Computed values

compound  symmetry  system  functional  result  lab value
CsK₃Se₂  Pn-3m  -  r2SCAN+rVV10  density 2.78 g/cc; energy above the convex hull of competing phases 63 meV atom⁻¹; E_coh per atom 2.74 eV/atom  -
aluminium monoxycarbide  R-3m  -  r2SCAN  density 3.73 g/cc; energy above the convex hull of competing phases 284 meV atom⁻¹; E_coh per atom 5.63 eV/atom  Al2CO (wurtzite, P63mc): density 3.09 g/cm³ (X-ray density)
As₂BaKRh  Cmcm  temperature: 300  Boltzmann equation in PET-OMAD, on a structure that the potential relaxed and DFT didn't  fractional contribution of the wave-like channel to κph at T = 300 K from the BTE using a machine-learning potential (MLP) 10 %; fractional four-phonon scattering rate Γ4/Γ_tot of heat-carrying phonons at 300 K from the Boltzmann transport equation (BTE) using an ML interatomic potential 9 %; cutoff MFP giving half of the total lattice thermal conductivity at 300 K by the BTE with a machine-learned force field 12.8 nm  -
indium sulphide  I4₁md  -  DD-r2SCANH with spin-orbit coupling  DD-r2SCANH minimum direct gap minus fundamental gap 0.00 eV  -
InK₂Te₄Tl  I-42m  -  r2SCAN+rVV10  frequency of the lowest-lying optical mode 40 cm⁻¹; maximum zone-center phonon frequency with LO-TO splitting 181 cm⁻¹  -
Cu₂NaS₂  R-3m  -  r2SCAN+rVV10  density 4.03 g/cc; energy above the convex hull of competing phases 66 meV atom⁻¹; E_coh per atom 3.68 eV/atom; density of states at the Fermi level 0.30 per eV per atom  -
FSbSr  P4/nmm  -  r2SCAN+rVV10  volume per atom 25.0 Å^3/atom  -
Y2GaI2  P-3m1  -  PBEsol  electrical resistivity of a square nanowire 8 nm wide at 300 K 76.3 μΩ-cm  -